First-principles data

Formula, System, Functional, Remark, Result
the reaction N2H4* + Cl* → NH2NH* + HCl* on Mo(321), -, RPBE//rev-vdW-DF2, not checked against measurements, reaction energy (each species adsorbed separately) 1.76 eV
CCHCH(O)CC(ads) → CCCHO(ads) + CHC(ads) on Ru(10-15), -, r²SCAN+rVV10//rev-vdW-DF2, not checked against measurements, reaction energy (each species adsorbed separately) -0.75 eV
amorphous SiO2 with 4.1×10¹⁴ OH/cm², "reaction O-H* + MoCl5 → O-MoCl4* + HCl at a full inhibitor layer of tris(dimethylamino)(methyl)silane (bound by SiMe(NMe2)3 + H* → SiC5H15N2* + C2H7N; 1.4 per nm²), 1.45 nm² cell", r²SCAN+rVV10, not checked against measurements; one patch of a glass that a learned potential made; the slab has a lower form, reaction energy (from the separated reactants to the separated products) -0.21 eV